Calculated properties

crystal & case & theory & remark & result \\
\hline
CH$_{2}$C(C)OH(ads) → CHC(C)OH(ads) + H(ads) on the Rh(211) surface & - & optB88-vdW//rev-vdW-DF2 & not checked against measurements & reaction energy for separately adsorbed reactants and products -0.34 eV \\
the reaction CHNC(CH3)NC* → CNC(CH3)NC* + H* on Ru(0001) & - & optB88-vdW//rev-vdW-DF2 & not checked against measurements & reaction energy for separately adsorbed reactants and products -0.22 eV \\
cleavage of hydrogen from surface-bound CH$_{3}$CH, with CH$_{2}$CH and H both staying adsorbed, on tetragonal WSi$_{2}$(112) terminated by silicon & - & optB88-vdW//rev-vdW-DF2 & not checked against measurements; the surface itself rearranges & reaction energy for separately adsorbed reactants and products -0.05 eV \\
a-Al$_{2}$O$_{3}$ slab with 7.2 surface OH per nm² & reaction [C6H6N]* + Mo(C6H6)2 → [C6H6N]Mo(C6H6)* + C6H6 at a full inhibitor layer of aniline (bound by aniline + OH* → C6H6N* + H2O; 4.5 per nm²), 1.11 nm² surface unit cell & optB88-vdW//r2SCAN+rVV10 & not checked against measurements; a structure isn't fully relaxed; one patch of a glass that a learned potential made; the slab has a lower form & reaction energy to the adsorbed products, relative to the separated reactants 1.77 eV; reaction energy from the separated reactants to the separated products 2.12 eV \\
surface reaction NO(ads) → N(ads) + O(ads) on Mo(111) & - & RPBE//rev-vdW-DF2 & not checked against measurements & reaction energy for separately adsorbed reactants and products -2.48 eV \\
the reaction CuO(Cp)* → Cu(Cp)* + O* on Cu(111) & - & optB88-vdW//rev-vdW-DF2 & this method puts whole depositions too far uphill & reaction energy for separately adsorbed reactants and products 0.07 eV \\
the reaction Al(CH3CH(CH2)CH3)3* + ScBr3* → Al(CH3CH(CH2)CH3)3Br* + ScBr2* on Al/Sc-terminated Al3Sc(111) & - & optB88-vdW//rev-vdW-DF2 & this method puts whole depositions too far uphill & reaction energy for separately adsorbed reactants and products 0.98 eV \\
a-HfO$_{2}$ slab with 6.7 surface OH per nm² & reaction O-[C3H9Si]* + Hf(NMe2)4 → O-Hf(NMe2)3* + [C3H9Si]NMe2 (Hf(NMe2)4 = tetrakis(dimethylamido)hafnium) at a full inhibitor layer of methoxytrimethylsilane (bound by SiMe3(OMe) + H* → SiC3H9* + CH4O; 2.5 per nm²), 1.19 nm² surface unit cell & rev-vdW-DF2//r2SCAN+rVV10 & not checked against measurements; one patch of a glass that a learned potential made; other bonds change too & reaction energy to the adsorbed products, relative to the separated reactants -0.09 eV; reaction energy from the separated reactants to the separated products -0.12 eV \\
CH$_{2}$C(O)CHCC(a) → CCCHCO(a) + CH$_{2}$(a) on the cobalt (0001) surface & - & rev-vdW-DF2 & not checked against measurements & reaction energy for separately adsorbed reactants and products 0.35 eV \\
bare W(110) & reaction SiMe3(NHSiMe3) → SiMe3* + NHSiMe3* (SiMe3(NHSiMe3) = hexamethyldisilazane), 1.13 nm² cell & RPBE//r2SCAN+rVV10 & not checked against measurements & reaction energy to the adsorbed products, relative to the separated reactants 0.00 eV \\
reaction TiCpCl* → Ti(Cp)* + Cl* on N/Ti-terminated TiN(100) & - & optB88-vdW//rev-vdW-DF2 & this method puts whole depositions too far uphill & reaction energy for separately adsorbed reactants and products 1.24 eV \\
surface reaction Mo(NH)Br$_{2}$(ads) → MoBr$_{2}$(ads) + NH(ads) on Mo/N-terminated β-Mo$_{2}$N(001) & - & rev-vdW-DF2 & this method puts whole depositions too far uphill & reaction energy for separately adsorbed reactants and products -0.21 eV \\